DFT results

| crystal | symmetry | case | method | remark | result |
|---|---|---|---|---|---|
| tetragonal Sc4InN5 | I4/m, #87 | - | TASK | - | calculated excess of the least direct gap over the band gap in TASK 0.53 eV |
| LiScCo2Sn2 | P-3m1 | - | r2SCAN | - | bulk modulus 50 GPa |
| Ti2GeN4 | Fd-3m | - | r2SCAN | - | volume 10.5 Å³/atom |
| tetragonal Ni4Ga3Sn2 | I4/mmm, #139 | - | PBEsol | - | net moment 0.00 μB/atom |
| monoclinic CaNdNiTaO6 | P2_1, #4 | - | r2SCAN+U | without LO-TO splitting | top optical phonon 784 cm-1 |
| Ga6SnO10F2 | Cm | - | G0W0 from r2SCAN | - | calculated band gap by G0W0 4.61 eV |
| rhombohedral KYMgSeS2 | R3m, #160 | - | r2SCAN | - | bulk modulus 47 GPa |
| orthorhombic CsSc8ThGe2N6 | Pmmn, #59 | - | r2SCAN | - | bulk modulus 57 GPa |
| Mg3Se2S | Immm | - | r2SCAN+rVV10 | - | density 3.76 g/cm³; energy above competing phases 10 meV/atom; cohesive energy 3.86 eV/atom |
| rhombohedral CaHf3N4 | R-3m, #166 | - | r2SCAN+rVV10 | - | volume 12.1 Å³/atom |
| orthorhombic Pb4Ru4O13 | Pmma, #51 | - | r2SCAN | - | largest atomic moment 1.18 μB; magnetisation 0.00 T; size of the spin polarisation at Fermi level 0.00 % |
| rhombohedral NdMg2Ni9 | R-3m, #166 | - | r2SCAN | - | energy of formation -0.20 eV/atom |
| CaO3 | P-421m | (001) surface | r2SCAN+rVV10 | - | surface energy 0.97 J/m2 |
| Ca3SiO5 | P4/ncc | - | an estimate of Ce³⁺'s light (r2SCAN+U ΔSCF and a learned potential's force constants, scaled to measurement) | - | estimated energy of Ce³⁺'s 5d-4f emission 2.74 eV |
| tetragonal Ba5Zr4O12 | I4/mmm, #139 | - | PBEsol | - | density 6.21 g/cm³; energy above competing phases 47 meV/atom; states at Fermi level 0.10 per eV per atom |
| bilayer Ruddlesden–Popper Sr3Ir2O7 | C2/c, #15 | (100) facet | r2SCAN | on (100), with the saddle 0.91 eV below the gas | barrier to splitting gaseous H2O in r2SCAN 0.00 eV |